Calculated properties

## BBeNb (P6$_{3}$/mmc)
r²SCAN results
calculated density: 6.20 g/cm3
decomposition energy (negative if stable): 12 meV atom⁻¹
cohesive energy: 6.17 eV atom⁻¹
DOS at the Fermi level: 0.12 per eV per atom